Computed values

| compound | symmetry | system | method | remark | formation energy [eV] |
|---|---|---|---|---|---|
| ordered Al₀.₇₅Ga₀.₂₅N | Pm-3m | neutral antisite Al on the Ga sublattice, 32-atom supercell, elemental reference states | PBEsol | - | -2.67 |
| rucklidgeite (PbBi₂Te₄) | - | neutral antisite Pb on the Te sublattice (3-fold site), 28-atom supercell, elemental reference states | LDA | doubtful: it includes the strain energy of another functional's geometry | 1.21 |
| ordered Ta₀.₇₅Nb₀.₂₅C | P-6m2 | neutral Ta-site vacancy (site 2 of 2), 32-atom supercell, elemental reference states | PET-MAD-S 1.6 (machine-learned potential) | - | 4.87 |
| ordered Ge₁.₅Si₁.₅N₄ | P-6 | neutral Ge-site vacancy, 28-atom supercell, elemental reference states | LDA | doubtful: it includes the strain energy of another functional's geometry | 10.00 |
| ordered Ge₀.₅Si₂.₅N₄ | Pm | neutral N-site vacancy (site 2 of 8), 28-atom supercell, elemental reference states | PBE | doubtful | 4.18 |
| CeO₂ | I4₁/amd | neutral F in an interstitial position, Ce-rich environment, 30 atoms per supercell | SevenNet-l3i5 (machine-learned potential) | - | -1.04 |
| In₃Al₂P₃As₂ | Cm | neutral In-site vacancy (site 2 of 3), 30-atom supercell, elemental reference states | LAK | doubtful: it includes the strain energy of another functional's geometry | 3.21 |
| ordered Hf₀.₅Zr₀.₅O₂ | I4₁/a | neutral O-site vacancy, 24-atom supercell, elemental reference states | r2SCAN | - | 6.46 |
| ordered Ta₀.₅Nb₀.₅N | Pmma | neutral N interstitial, 32-atom supercell, elemental reference states | PBE | - | 4.19 |
| BSbO4 | I-4 | neutral Sb vacancy, 24-atom cell, from the pure elements | PET-OMat-S+D3(BJ) (machine-learned potential) | - | 10.53 |
| NbTi₃O₈ | P2/m | neutral O-site vacancy (site 2 of 4), 24-atom supercell, elemental reference states | PBEsol | - | 5.35 |
| PbTi₃O₈ | Cmmm | neutral O-site vacancy (next to 1 Pb and 2 Ti), 24-atom supercell, elemental reference states | PBE | doubtful: it includes the strain energy of another functional's geometry | 1.34 |